r2SCAN meta-GGA run on Hf2Ir [Pnma], (210)-oriented surface finished: workfunction = 4.15 eV
r2SCAN meta-GGA run on Mn2Fe3Ge [P6_3/mmc], (10-11)-oriented surface finished: workfunction = 3.89 eV
r2SCAN+rVV10 run on NiAs-type VP [P63/mmc], (10-11) surface finished: workfunction = 4.24 eV
r2SCAN meta-GGA run on TaV5C4 [C2/m], (11-2) surface finished: workfunction = 4.14 eV
rev-vdW-DF2 run on As3Se2 [R-3m], (01-12) surface finished: workfunction = 4.91 eV
r2SCAN meta-GGA run on BaPd3Sn [Imma], (121)-oriented surface finished: workfunction = 3.74 eV
r2SCAN meta-GGA run on Y2AgS [Cmcm], (010)-oriented surface finished: workfunction = 2.62 eV
r2SCAN+rVV10 run on Hf2Pt3 [I4/mmm], (110)-oriented surface finished: workfunction = 4.42 eV